Simulation summary

With a mean-field microkinetic model on rev-vdW-DF2 (worse than guessing on published processes), we obtain for the thermal ALD cycle RhF₆ / purge / CH₃CH₂OH / purge for Rh on Rh(111) (doses: 10 Pa for 2 s then 100 Pa for 10 s, with 5 s purges) (remark: this model missed its lab check; saturation is unsure, as dense layers rebuild the surface; no growth of Rh, with solid RhF3 favoured; that may be false, as this functional puts deposition too far uphill; the outcome rests on a by-product's vapour pressure, which is very unsure) a net growth per cycle (GPC) of Rh at 100 °C of 0.00 atoms/nm².